Computed values

* Mn at the Cu(111)/TaN(0001) coincidence interface with Ta-terminated WC-type TaN, one solute atom per 0.66 nm², matched at 4:3 surface cells, rotated by 30°, TaN strained by -0.6% and -0.6%: r²SCAN (remark: not checked against measurements; an idealized interface, with no sites tried inside the TaN; the host has moments that may be an artifact; the conductor would break within itself first) free-surface segregation energy from a substitutional site in bulk Cu (negative if bound) (solute on the TaN fracture surface) -0.16 eV
* Sb segregated at the Σ5 (310)[001] symmetric tilt grain boundary in fcc Cu, one solute atom per 0.81 nm²: r²SCAN (remark: not checked against measurements) free-surface segregation energy from a substitutional site in bulk Cu (negative if bound) (solute at its most stable site on either fracture surface) -2.36 eV
* aluminum at the coherent interface between copper (111) and bilayer hexagonal BN, one solute atom per 0.66 nm², matched at 1:1 surface cells, rotated by 0°, BN strained by 0.7% and 0.7%: r2SCAN+rVV10 (remark: not checked against measurements; an idealized interface, with no sites tried inside the BN; may not be fully relaxed) free-surface segregation energy from a substitutional site in bulk Cu (negative if bound) (solute on the Cu fracture surface) -0.22 eV
* Co at the coincidence interface of Cu(111) with bcc Ta(110), one solute atom per 0.78 nm², matched at 14:10 surface cells, rotated by 10.2°, Ta strained by 3.1% and -2.7%: r²SCAN (remark: not checked against measurements; an idealized interface, with no sites tried inside the Ta; the conductor would break within itself first) free-surface segregation energy from a substitutional site in bulk Cu (negative if bound) (solute on the Ta fracture surface) -0.26 eV
* manganese at the coincidence-lattice interface of copper (111) with the titanium-terminated (111) face of TiN, one solute atom per 0.66 nm², matched at 4:3 surface cells, rotated by 30°, TiN strained by -2.4% and -2.4%: r²SCAN (remark: not checked against measurements; an idealized interface, with no sites tried inside the TiN; the conductor would break within itself first) free-surface segregation energy from a substitutional site in bulk Cu (negative if bound) (solute on the TiN fracture surface) 0.35 eV
* ruthenium at the coincidence-lattice interface of copper (111) with the (0001) face of β-phase Si<sub>3</sub>N<sub>4</sub>, one solute atom per 0.50 nm², matched at 9:1 surface cells, rotated by 0°, Si3N4 strained by -0.3% and -0.3%: r²SCAN (remark: not checked against measurements; an idealized interface, with no sites tried inside the Si3N4; the conductor would break within itself first; the fracture surfaces are metastable) free-surface segregation energy from a substitutional site in bulk Cu (negative if bound) (solute on the Cu fracture surface) 0.10 eV
* P at the Cu(111)/3C-SiC(111) coincidence interface with Si-terminated SiC, one solute atom per 0.72 nm², matched at 13:9 surface cells, rotated by 13.9°, SiC strained by -1.4% and -1.4%: r²SCAN (remark: not checked against measurements; an idealized interface, with no sites tried inside the SiC; the conductor would break within itself first; includes a transfer of charge that parted faces wouldn't have) free-surface segregation energy from a substitutional site in bulk Cu (negative if bound) (solute on the SiC fracture surface) -2.31 eV
* Si at the coincidence interface of Cu(111) with two sheets of graphene, one solute atom per 0.66 nm², matched at 12:13 surface cells, rotated by 16.1°, graphene strained by -1.5% and -1.5%: r2SCAN+rVV10 (remark: not checked against measurements; an idealized interface, with no sites tried inside the graphene) free-surface segregation energy from a substitutional site in bulk Cu (negative if bound) (solute on the Cu fracture surface) -0.46 eV